DFT results

At the r²SCAN level, tetragonal InTh<sub>2</sub> in I4/mcm shows a density of 10.39 g/cm³, an energy above competing phases of 8 meV/atom, a cohesive energy of 5.04 eV/atom and a states at Fermi level of 0.81 per eV per atom.

At the HSEsol level, rhombohedral Ag<sub>2</sub>KI<sub>3</sub> in R3m shows a formation energy of -0.74 eV per atom.

According to PBE, CsTaTe3 in P63/mmc has a formation energy of -0.61 eV per atom.

At the PBEsol against the same mixture level, tetragonal U<sub>2</sub>ONS<sub>2</sub> in P-4m2 (compare: mixture) shows an energy in PBEsol above the mixture of its competing phases of 10 meV per atom.

According to HSEsol, orthorhombic ZnLi<sub>2</sub>SiSe<sub>4</sub> in Pmn2<sub>1</sub> has a formation energy of -0.97 eV per atom.

At the HSE06 level, monoclinic TaMg<sub>2</sub>N<sub>3</sub> in C2/m shows a calculated least direct gap of 2.54 eV.

At the r2SCAN+D4 level, Y6Bi2Se5S7 in Pm shows a formation energy of -1.83 eV per atom.

According to r²SCAN, cubic InCu<sub>4</sub>Mg in F-43m has a volume of 14.2 Å³ per atom.